Computed values

1. rhombohedral LaPSeSr [R3m, no. 160]: mTASK hole mass (harmonic mean over directions) 0.769 m_e
2. monoclinic C4S6 [P21/c, no. 14]: r2SCAN+D4 (remark: doubtful) hole mass (harmonic mean over directions) 2.306 m_e
3. tetragonal BrI3Na2Sn [I4mm, no. 107], at 1.5 GPa: vdW-DF-C09 hole mass (harmonic mean over directions) 0.086 m_e
4. triclinic C6H7FO3 [P1, no. 1]: r2SCAN+D3(BJ) (remark: doubtful) hole mass (harmonic mean over directions) 8.361 m_e
5. In4SiS4 [Cc], -1% uniaxial strain along [010]: DFT (PBEsol) hole mass (harmonic mean over directions) 0.276 m_e, energy relative to the unstrained cell 0.207 meV/atom, uniaxial stress, positive in tension -0.248 GPa
6. rhombohedral MgSe2Te3Zn4 [R3m, no. 160], +1% uniaxial strain along [11-20]: DFT (r2SCAN) hole mass (harmonic mean over directions) 0.304 m_e, energy relative to the unstrained cell 0.491 meV/atom, uniaxial stress, positive in tension 0.627 GPa
7. SiH2Br2 [C2/c]: PBEsol+D3(BJ) (remark: doubtful: it relaxed to a cell whose proportions differ from the given one's by over 8%) hole mass (harmonic mean over directions) 1.610 m_e
8. C18H12N2O2 [P-1]: DFT (LDA) hole mass (harmonic mean over directions) 2.964 m_e